At the PBEsol+SOC level, GdCoSi3 (I4mm) shows a net magnetization of 1.4 μB per atom.
According to rVV10, Nb3Se2 (I4/mmm) has a volume of 20 Å^3/atom.
At the DFT-PBEsol level, MgRh2Bi4 (R-3m) shows a volume of 24 Å^3/atom.
According to TPSS, a two-dimensional crystal of Pb2HgO2Cl2 (C2/m) (2 layers) has an IP of 5.9 eV.